{"formula": "Ba2PbTiO6", "sg": "#225", "case": "temperature: 300", "xc": "Boltzmann equation in PET-MAD, on a structure that the potential relaxed and DFT didn't", "mean lattice thermal conductivity at 300 K by the Boltzmann equation in a learned potential [W/(m K)]": 4.21, "lattice thermal conductivity in its best direction at 300 K by the Boltzmann equation in a learned potential [W/(m K)]": 4.21, "lattice thermal conductivity in its worst direction at 300 K by the Boltzmann equation in a learned potential [W/(m K)]": 4.21, "ratio of the best direction's lattice thermal conductivity to the worst's at 300 K by the Boltzmann equation in a learned potential": 1.00, "mean lattice thermal conductivity with one isotope of each element at 300 K by the Boltzmann equation in a learned potential [W/(m K)]": 4.22, "mean width of the phonons, as a share of their frequency, at 300 K by the Boltzmann equation in a learned potential [%]": 4.1}
{"formula": "La3AlO", "sg": "#221", "xc": "r2SCAN meta-GGA", "product of λ and the phonons' mean square energy in r2SCAN [meV²]": 97, "logarithmic mean energy of the phonons that couple [meV]": 13.0}
{"formula": "KMo3S3", "sg": "#176", "case": "wavelength: 633, thickness: 10", "xc": "r²SCAN+rVV10, for the best-conducting or the mean polarisation", "energy of the lowest plasmon for the best-conducting or the mean polarisation [eV]": 0.85, "photon energy at which transitions between bands give an ε2 of 1 for the best-conducting or the mean polarisation [eV]": 2.04}
{"formula": "NiRhIr8", "sg": "P4/m", "xc": "time-dependent r²SCAN", "main peak of electron energy loss by TDDFT [eV]": 34.2}
{"formula": "ReOsB4", "sg": "#187", "xc": "DFT-LDA", "depth of absorption at 30.4 nm by TDDFT [nm]": 32.3, "depth of absorption at 58.4 nm by TDDFT [nm]": 5.5, "reflectance at 30.4 nm by TDDFT [%]": 1.19, "reflectance at 58.4 nm by TDDFT [%]": 42.9}
{"formula": "La3TiBi2Sb3", "sg": "#193", "xc": "a learned potential, quasi-harmonic to first order, on a structure that the potential relaxed and DFT didn't", "thermal expansion along c at 300 K by a learned potential [10⁻⁶/K]": 12.9}
{"formula": "Ba3PbS4", "sg": "#221", "xc": "r²SCAN+rVV10", "formation energy [eV/atom]": -1.99}
{"formula": "KB5C", "sg": "#129", "xc": "r2SCAN meta-GGA", "static dielectric constant": 6.8}
{"formula": "orthorhombic KNbO3", "xc": "HSE06 hybrid DFT", "calculated least direct gap [eV]": 4.36}
{"formula": "BaZnSb2", "sg": "#11", "xc": "r²SCAN+rVV10", "remark": "only rough, in a semimetal", "ratio of the second-greatest to the greatest of the three principal plasma energies": 0.83}
{"formula": "AlB2", "sg": "#191", "xc": "DFT (PBEsol)", "phonon-limited resistivity at 300 K along the best direction [μΩ cm]": 3.32, "ratio of the highest to the lowest resistivity by direction": 1.15, "resistivity at 300 K of a square wire 8 nm wide [μΩ cm]": 12.3}
{"formula": "Li2Cd2In", "sg": "#160", "xc": "DFT (PBEsol)", "volume [Å³/atom]": 19.0}
{"formula": "Zr2GeSb3", "sg": "#115", "xc": "a learned potential, which relaxed it where DFT didn't", "volume, as a learned potential alone relaxes it [Å³ per atom]": 22.08, "formation energy, as a learned potential alone relaxes it [eV per atom]": -0.684, "energy above rivals, as a learned potential alone relaxes it [meV per atom]": -2}
{"formula": "anti-K2NiF4-type Ca4Sb2O", "xc": "HSE06 hybrid DFT", "calculated band gap [eV]": 1.57}
{"formula": "BaSiB2O6", "sg": "#1", "xc": "r2SCAN meta-GGA", "formation energy [eV/atom]": -2.92}
{"formula": "SrMg5Sb2As2", "sg": "P-3m1", "xc": "HSE06 hybrid DFT", "calculated band gap [eV]": 1.33}